First-principles data

MnFeAl2 in P4/mmm was studied in DFT (PBEsol), where its calculated band gap equals 0.00 eV.

Sn3Ge2Si in #156 was studied in hybrid DFT (HSE06) (remark: doubtful), where its calculated band gap equals 0.26 eV.

CsCl-type RuHf was studied in PBEsol+DMFT, where its calculated band gap equals 0.00 eV.

Within DFT-LDA, AgCr4NiS8 in #216 (with the lattice vectors of AgCr4NiSe8) (remark: doubtful) is found to have a calculated band gap of 0.00 eV.

MoAl2 in #10 (with the lattice vectors of TiAl2) was studied in hybrid DFT (HSE06), where its calculated band gap equals 0.00 eV. In experiments on unstrained MoAl2 (phase not stated), the band gap is 0 eV (metallic, no gap).

LaTiTaO6 in #163 (biaxially strained by +1% in the (0001) plane) was studied in hybrid DFT (HSE06), where its calculated band gap equals 5.22 eV.

Ca2Rh in #139 was studied in hybrid DFT (HSE06), where its calculated band gap equals 0.00 eV.

Within HSEsol, Sc3GaAlN5 in R3m (+1.5% uniaxial strain along [0001]) is found to have a calculated band gap of 3.30 eV.

Within DFT-LDA, In2B3Sb5 in #160 is found to have a calculated band gap of 0.00 eV.

Ru2RhAl3 in #65 (with the lattice vectors of Ru2NiAl3) was studied in hybrid DFT (HSE06), where its calculated band gap equals 0.00 eV.

Within GW (G0W0 from HSE06), AgMn2GaSe4 in I-42m (on the lattice of AgCd2GaSe4) is found to have a calculated band gap of 1.79 eV.

MgZn4SSe4 in #160 (with the lattice vectors of CdZn4SSe4) was studied in GAM, where its calculated band gap equals 1.29 eV.